{"compound": "TiNbW2C3", "space_group": "P2/m", "system": "2 + 2 superlattice", "method": "r²SCAN", "E_form [eV atom⁻¹]": -0.5}
{"compound": "As2 Ga3 In1 P2", "space_group": "P-4m2, tetragonal", "method": "r²SCAN", "E_form [eV atom⁻¹]": -0.4}
{"compound": "Ni2Zn2Ge", "space_group": "P-3m1", "method": "PBEsol", "E_form [eV atom⁻¹]": -0.3}
{"compound": "aluminum monosulfide (AlS)", "space_group": "I4/mmm, tetragonal", "method": "PET-OMAD-S (machine-learned potential)", "E_form [eV atom⁻¹]": -0.8}
{"compound": "antiperovskite Ca3SnO", "method": "SOGGA", "E_form [eV atom⁻¹]": -1.7}
{"compound": "Ba1 Ge1 Si1", "space_group": "P2/c, monoclinic", "system": "(2,2) superlattice", "method": "PBEsol", "E_form [eV atom⁻¹]": -0.5}
{"compound": "L12 TiCo3", "space_group": "Pm-3m", "method": "r²SCAN", "remark": "doubtful", "E_form [eV atom⁻¹]": -0.2}
{"compound": "Mn1 Ni2 Pt1", "space_group": "I-4m2, tetragonal", "method": "OFR2", "remark": "not the ground state; doubtful: it includes the strain energy of another functional's geometry", "E_form [eV atom⁻¹]": -0.2}
{"compound": "Ba1 Bi4 Sr1 Zn4", "space_group": "Pmmn, orthorhombic", "system": "(2,2) superlattice", "method": "PBEsol", "E_form [eV atom⁻¹]": -0.3}
{"compound": "As1 Hg1 Sb1", "space_group": "R3m, rhombohedral", "method": "HSE06", "remark": "doubtful: it includes the strain energy of another functional's geometry", "E_form [eV atom⁻¹]": 0.1}
{"compound": "Nb2 Ni1 Pt1", "space_group": "P2/m, monoclinic", "system": "(2,2) superlattice", "method": "r²SCAN", "E_form [eV atom⁻¹]": -0.4}
{"compound": "Ag2 Ge1 Si1 Y2", "space_group": "P-3m1, trigonal", "system": "(2,2) superlattice", "method": "r²SCAN", "E_form [eV atom⁻¹]": -0.6}